Computed values

- wurtzite-stannite MgCu2SiS4, Mo_Mg center, site fraction 1/4: HSE lattice constant a 7.659 Å, lattice constant b 6.422 Å, lattice constant c 6.138 Å, mean distance from the doped site to its 4 nearest neighbours 2.416 Å, change in volume per atom -0.554 %
- Pd3Al(101) surface (space group I4/mcm), 6.7 Å slab: r2SCAN-L (remark: doubtful: it includes the strain energy of another functional's geometry) surface energy 1.4 J/m2
- Ag9Cu (space group P4/m), (101) surface, 10.1 Å film: r²SCAN theoretical band gap 0.0 eV
- NbRhNi (space group Amm2): mBEEF (remark: doubtful: it includes the strain energy of another functional's geometry) formation energy -0.4 eV/atom
- CdHg5Te6 (space group P1), neutral Te vacancy (site 1 of 6), 24-atom cell: HSE theoretical widest gap near the Fermi level 0.686 eV, theoretical gap between filled and empty levels 0.686 eV
- ZrNbAl4 (space group F-43m): HSE12 density of states within about 0.4 eV of the Fermi level 0.306 states/eV per atom
- Pb5S3Te2(010) surface (space group R-3m), 4.3 Å slab: r²SCAN mean distance to the nearest neighbour 2.810 Å, distance between the film's outermost nuclei 2.419 Å, shortest distance between two atoms 2.709 Å
- MgNbCo2(110) surface (space group P4/mmm), 6.4 Å slab: r²SCAN (remark: doubtful: it includes the strain energy of another functional's geometry) surface energy 2.1 J/m2
- NaIrS2(11-20) surface (space group P-3m1), 7.3 Å slab: LDA electron affinity 4.5 eV
- InSnBi(100) surface (space group I4mm), 5.4 Å slab: GGA-PBEsol surface energy 0.4 J/m2
- VAu3 (space group I4/mmm), neutral Au-on-V antisite, 32-atom cell: r2SCAN-L density of states within about 0.4 eV of the Fermi level 0.712 states/eV per atom, spin polarisation near the Fermi level 8.93 %, net spin moment of the cell 2.999 μB, largest spin moment on one atom 2.394 μB
- Mn4BrClI10 (space group Imm2): vdW-DF-cx (remark: doubtful: it includes the strain energy of another functional's geometry) energy of mixing from Mn2ClI5 and Mn2BrI5 in the Amm2 structure 0.122 meV/atom
- Si5C (space group Cmc2_1), neutral V_C center, 60-atom supercell, C-rich conditions: LDA (remark: doubtful: it includes the strain energy of another functional's geometry) formation energy 0.2 eV
- Sc2Zn(100) surface (space group I4/mmm), 9.8 Å slab: GGA-PBEsol work function 3.3 eV
- SrOs2O6(11-20) surface (space group P-31m), 10.6 Å slab: r²SCAN mean distance to the nearest neighbour 1.938 Å, distance between the film's outermost nuclei 10.44 Å, shortest distance between two atoms 1.684 Å
- InGeTe3 (space group P-31m): r2SCAN+rVV10 elastic constant C44 8.56 GPa, Poisson's ratio (Hill average) 0.258